[revPBE+D3(BJ)] Al2PAs (space group R-3m) (remark: doubtful): average Fermi velocity = 8.123 10⁵ m/s
[PBE] MnFePtPd9 (space group P3m1): enthalpy of formation = -0.13 eV per atom
[PBE] ZrTi3Si4 (zirconium titanium silicide) (space group Pm, monoclinic), -1% uniaxial strain along [010]: mean atomic volume = 15.6 Å3/atom
[PBEsol] Zn4Ga2O7 (zinc gallium oxide) (space group P6_3/mmc, hexagonal): computed Eg = 0.96 eV
[PBEsol] Sb, two-dimensional (2D) nanosheet (remark: doubtful: differences from other cells or methods may come from unequal k-meshes, smearings or other settings): average two-dimensional elastic modulus E2D = 40.32 N/m
[LDA] InGaSe2 (indium gallium selenide) (space group P6_3mc, hexagonal): lowest optical phonon frequency at Γ (imaginary shown as negative) = 20.61 cm-1
[HSE06@PBE] In2GaAlN4 (indium gallium aluminum nitride) (space group I-4, tetragonal): computed Eg = 1.88 eV
[PBE+D3(BJ)] TiPtSe4 (titanium platinum selenide) (space group P2/m, monoclinic): enthalpy of formation = -0.66 eV per atom
[r2SCAN] Mo2Zr2C3Si (space group P6_3mc, hexagonal), -1% uniaxial strain along [0001]: mean atomic volume = 12.8 Å3/atom
[PBE] NiAs-type TiS: electronic density of states near the Fermi level (within about 0.2 eV) = 0.551 states/eV per atom, average Fermi velocity = 2.652 10⁵ m/s
[HSE06@PBE] Zn8S7Se (space group P3m1, trigonal): computed min. direct gap = 2.742 eV
[PET-OMat-S (machine-learned potential)] CaLaAl8 intermetallic (space group Cmmm, orthorhombic): bulk modulus B = 62 GPa
[r2SCAN] HgIn intermetallic (space group R-3m, rhombohedral), +1.2% biaxial strain in the (0001) plane (remark: doubtful: the k-mesh, or the interpolation on it, may be too coarse; without LO-TO splitting): ω_max(Γ) = 120 cm-1
[PBE] Zn3Pb3S5Se (space group P3m1, trigonal): computed min. direct gap = 1.260 eV
[LDA] Fe3Pd4Pt (space group I4/mmm): mean atomic volume = 13.3 Å3/atom
[PBEsol] Al8As7Sb (space group Pm, monoclinic), +1.2% uniaxial strain along [010]: direction-averaged hole mass mh (harmonic mean) = 0.285 m₀, E_strained − E_unstrained = 1.060 meV/atom, uniaxial stress (+ tensile, − compressive) = 1.195 GPa